Formula  Space group  System  Method  Result
triclinic Ga₂Al₂AsSb₃  P1  -  r²SCAN  lattice parameter a 4.272 Å; lattice parameter b 7.389 Å; lattice parameter c 7.389 Å
tetragonal FePt₃  I4/mmm  (100) surface plane, 5.8 Å thick layer  GGA-PBEsol  electronic density of states near the Fermi level (within about 0.2 eV) 1.255 states/eV per atom; spin polarization near the Fermi level -33.37 %; largest on-site spin moment 3.228 μB